Task: estimate the DD-PBE0 on HSE06 geometries result for substitutional Mo (MoSi) in c-elemental silicon (charge -1, spin 1/2, about D2d symmetry, nucleus: Si with 4 Si at 2.35 to 2.36 Å, 7.71 Å from the atom with the most spin, mean of 4 alike) (remark: the isotropic part lacks core polarization).
Answer: isotropic ²⁹Si hyperfine coupling a -2.23 MHz and axial ²⁹Si hyperfine coupling b (A∥ = a + 2b) -0.14 MHz

Q: What does HSE06 hybrid DFT give for N on C's site next to P on C's site in 4H-SiC (P63mc) (4H polytype, charge +1, spin 1/2, on the hexagonal site of C and the hexagonal site of C, about C1 symmetry, nucleus: Si with 3 C at 1.87 to 1.89 Å and 1 N at 1.90 Å, 2.74 Å from the atom with the most spin) (remark: sensitive to the k-mesh; the isotropic part lacks core polarization)?
A: The isotropic ²⁹Si hyperfine coupling a is 3.46 MHz and the axial ²⁹Si hyperfine coupling b (A∥ = a + 2b) is -5.56 MHz.

Task: estimate the HSE06 hybrid DFT result for the P-P pair (PSi–PSi) in beta-trisilicon tetranitride (charge +1, spin 1/2, about C1 symmetry, nucleus: Si with 4 N at 1.72 to 1.75 Å, 5.99 Å from the atom with the most spin) (remark: this charge is never the stable one; the isotropic part lacks core polarization).
Answer: isotropic ²⁹Si hyperfine coupling a -22.9 MHz and axial ²⁹Si hyperfine coupling b (A∥ = a + 2b) -1.42 MHz